{"formula": "TaCuAu4", "sg": "P4/mmm, no. 123", "xc": "r2SCAN meta-GGA", "average net Bader charge per Ta atom [e]": 1.23, "average net Bader charge per Cu atom [e]": 0.39, "average net Bader charge per Au atom [e]": -0.40}
{"formula": "YMg2Si2", "sg": "P4/mmm, no. 123", "xc": "r2SCAN meta-GGA", "average net Bader charge per Y atom [e]": 1.64, "average net Bader charge per Mg atom [e]": 1.43, "average net Bader charge per Si atom [e]": -2.25}
{"formula": "CaCu4Sb2", "sg": "R-3m, no. 166", "xc": "r2SCAN meta-GGA", "average net Bader charge per Ca atom [e]": 1.38, "average net Bader charge per Cu atom [e]": 0.01, "average net Bader charge per Sb atom [e]": -0.72}
{"formula": "CuAlSeS", "sg": "Cc, no. 9", "xc": "r2SCAN meta-GGA", "average net Bader charge per Cu atom [e]": 0.48, "average net Bader charge per Al atom [e]": 2.28, "average net Bader charge per Se atom [e]": -1.32, "average net Bader charge per S atom [e]": -1.43}